Q: What does r²SCAN+rVV10 give for a Ru adatom on a pseudomorphic monolayer of Pt on Ru(0001) (remark: the added element's arrangement is assumed)?
A: The shortest interatomic distance to Pt at the equilibrium adsorption site (lowest in energy) is 2.54 Å, the height above the topmost atom of the clean surface at the most stable adsorption site is 1.98 Å, the Bader charge at the preferred adsorption site is 0.52 e, the adatom local spin magnetic moment, magnitude, by Hirshfeld analysis at the energetically most favorable site is 3.01 Bohr magnetons and the energy cost of moving from the fcc to the hcp hollow is -0.035 eV.

Task: estimate the r²SCAN+rVV10 result for a lone molybdenum adatom on a pseudomorphic Pt monolayer film on W(110) (remark: functionals disagree on its spin; the added element's arrangement is assumed).
Answer: shortest distance to an Pt atom at the transition state of the lowest-barrier hop 2.58 Å, z$_{TS}$ − z$_{top}$(clean) for the lowest-barrier hop 2.19 Å, Bader charge at the saddle point of the lowest-barrier hop 0.59 e and absolute Hirshfeld spin moment of the adatom at the saddle point of the easiest hop 3.87 Bohr magnetons